With DFT-r2SCAN, we obtain for F12 In3 K1 Tl2 in R3̄m a computed direct gap E_g,dir with spin-orbit coupling included of 4.55 eV.
Calculations on Ca1 Cs2 O6 Te2 in R3̄m with DFT-r2SCAN yield an atomic volume of 21 A^3/atom.
Calculations on Ga9 Ir2 in Pc with DFT-r2SCAN yield a ⟨V_Bader⟩(Ir) of 21.3 Å3 and a ⟨V_Bader⟩(Ga) of 15.3 Å3.
With DFT-r2SCAN, we obtain for Ag2 Eu1 Si2 in I4/mmm a real part ε_1 of the complex permittivity for 633 nm light of 1.5 and an imaginary part of the dielectric constant at a wavelength of 633 nm of 13.
With r²SCAN+U, we obtain for CaVF5 in P21/c a Pugh's ratio B/G of 1.93, a longitudinal sound velocity v_L of 5.53 km s⁻¹, a shear wave velocity of 3.06 km s⁻¹, an average speed of sound of 3.41 km s⁻¹, a Debye temperature of 420 K and a glass limit of κ_lat of 1.1 W/m·K.
With DFT-r2SCAN, we obtain for La3 Ni1 Sr1 in Pm3̄m a ħω_p of 3.27 eV, an rms electron group velocity at E_F of 3.16 ×10⁵ m/s, a ρ_0 × λ of 15.8 ×10⁻¹⁶ Ω m² and a spin polarisation of the current of -22 %.
Calculations on Y4BiSe3 in Cmmm with r²SCAN+rVV10 yield a bare intraband plasma frequency ħω_p of 3.62 eV, a lowest principal unscreened plasma frequency of 3.26 eV, a lowest plasmon energy of 15.53 eV, a solar absorptance of an opaque sample of 52 %, a T_lum (film thickness 10 nm) of 60 % and a spectral extent of optical hyperbolicity of 0.00 eV.
With r²SCAN+rVV10 shifted to the HSE06 gap, we obtain for beryllium hypophosphite (Be(H₂PO₂)₂) in P4₁2₁2 a lowest photon energy with direct absorption coefficient α_dir ≥ 1 μm⁻¹ of 7.65 eV, a computed blueshift of the absorption onset from the bandgap of 0.13 eV, a lowest photon energy with direct absorption coefficient α_dir ≥ 10 μm⁻¹ of 8.20 eV, a 589 nm absorption coefficient due to k-conserving transitions of 0.00 per μm and a theoretical maximum power conversion efficiency of a 0.5 μm thick solar cell from direct absorption of 0.0 %.